Simulation summary

crystal; symmetry; case; theory; remark; result
double perovskite SFRO; I4/m, tetragonal; -; r²SCAN+rVV10; doubtful; "electronic DOS in a window of about ±0.2 eV centered on the Fermi energy 0.247 states/eV per atom; spin polarization around the Fermi energy -100 %; maximum site-projected spin moment 3.852 μ_B"
Co3CuAl4; P4/mmm, tetragonal; -; BEEF-vdW; -; electronic DOS in a window of about ±0.2 eV centered on the Fermi energy 0.377 states/eV per atom
MgCoAs; Pnma; (010) surface, 9.8 Å film; DFT-r2SCAN; -; electronic DOS in a window of about ±0.2 eV centered on the Fermi energy 0.613 states/eV per atom
LaGe (lanthanum monogermanide); Cmcm, orthorhombic; -; DFT-r2SCAN; -; electronic DOS in a window of about ±0.2 eV centered on the Fermi energy 0.626 states/eV per atom
Hf3Au5; P4/mmm, tetragonal; -; DFT (LDA); -; electronic DOS in a window of about ±0.2 eV centered on the Fermi energy 0.551 states/eV per atom
VWFe2(110) surface; P4/mmm, tetragonal; 3.9 Å thick film; DFT (LDA); -; "electronic DOS in a window of about ±0.2 eV centered on the Fermi energy 1.117 states/eV per atom; spin polarization around the Fermi energy -16.86 %; maximum site-projected spin moment 0.718 μ_B"
W6Ag(10-10) surface; R-3, rhombohedral; 6.9 Å thick film; DFT-PBEsol; -; electronic DOS in a window of about ±0.2 eV centered on the Fermi energy 0.831 states/eV per atom
TaW6; -; (10-10) thin film, ~10 Å thick ({541} of the parent cubic lattice), outermost W replaced by Re; DFT-PBEsol; -; electronic DOS in a window of about ±0.2 eV centered on the Fermi energy 0.657 states/eV per atom
In2AlSb3(010) surface; Cm, monoclinic; 8.6 Å thick film; HSE12s+SOC; -; electronic DOS in a window of about ±0.2 eV centered on the Fermi energy 0.363 states/eV per atom
RhCo8(100) surface; I4/mmm, tetragonal; 3.7 Å thick film; PBEsol+SOC; -; "electronic DOS in a window of about ±0.2 eV centered on the Fermi energy 1.518 states/eV per atom; maximum site-projected spin moment 1.886 μ_B; max. abs. orbital moment on a single atom 0.122 μ_B"
NbW2Mo; -; (010) thin film, thickness ≈ 9 Å, indices referred to the ordered cell; DFT-PBEsol; -; electronic DOS in a window of about ±0.2 eV centered on the Fermi energy 0.699 states/eV per atom
TaNbCrFe(110) surface; P4mm, tetragonal; 6.5 Å thick film; DFT-HSE06; -; "electronic DOS in a window of about ±0.2 eV centered on the Fermi energy 0.569 states/eV per atom; spin polarization around the Fermi energy -11.12 %; maximum site-projected spin moment 3.199 μ_B"
CoSeS; P3m1; sheet, 3 layers; DFT-HSE06; -; electronic DOS in a window of about ±0.2 eV centered on the Fermi energy 0.364 states/eV per atom
Ba3Al4(010) surface; Immm, orthorhombic; 12.7 Å thick film; DFT (LDA); -; electronic DOS in a window of about ±0.2 eV centered on the Fermi energy 0.758 states/eV per atom
V8Au; I4/mmm, tetragonal; -; vdW-DF-C09; -; electronic DOS in a window of about ±0.2 eV centered on the Fermi energy 1.015 states/eV per atom
Sr2Ag2Ge(100) surface; C2/c, monoclinic; 9.8 Å thick film; DFT-r2SCAN; -; electronic DOS in a window of about ±0.2 eV centered on the Fermi energy 0.442 states/eV per atom
Fe2Ir; C2/m, monoclinic; -; DFT (LDA); -; "electronic DOS in a window of about ±0.2 eV centered on the Fermi energy 1.135 states/eV per atom; spin polarization around the Fermi energy -5.84 %; maximum site-projected spin moment 2.517 μ_B"
Pd2Au4In3; -; (001) thin film, roughly 8 angstroms thick, using the ordered phase's crystallographic axes, outermost indium atoms replaced by gallium; DFT-HSE06; -; electronic DOS in a window of about ±0.2 eV centered on the Fermi energy 0.260 states/eV per atom
ZrAgAl(11-20) surface; P-6m2, hexagonal; 6.7 Å thick film; r²SCAN+rVV10+SOC; -; electronic DOS in a window of about ±0.2 eV centered on the Fermi energy 0.822 states/eV per atom
TaIrNiZn(100) surface; I-4m2, tetragonal; 7.8 Å thick film; MVS; -; electronic DOS in a window of about ±0.2 eV centered on the Fermi energy 0.579 states/eV per atom
CoPt2Cu; -; (110) thin film, around 8 angstroms thick, outermost cobalt swapped out for iridium; vdW-DF2; -; "electronic DOS in a window of about ±0.2 eV centered on the Fermi energy 1.160 states/eV per atom; spin polarization around the Fermi energy -28.51 %; maximum site-projected spin moment 1.861 μ_B"
Sc4Ru2ZnGa(11-20) surface; R-3m, rhombohedral; 11.4 Å thick film; DFT-HSE06; -; electronic DOS in a window of about ±0.2 eV centered on the Fermi energy 0.528 states/eV per atom
Y4Ga2N; -; (001) thin film, roughly 15 angstroms thick, using the ordered phase's crystallographic axes, outermost yttrium atoms replaced by scandium; DFT-HSE06; -; electronic DOS in a window of about ±0.2 eV centered on the Fermi energy 0.468 states/eV per atom
TaWO4(100) surface; Pmn2_1, orthorhombic; 6.9 Å thick film; DFT-HSE06; -; electronic DOS in a window of about ±0.2 eV centered on the Fermi energy 0.130 states/eV per atom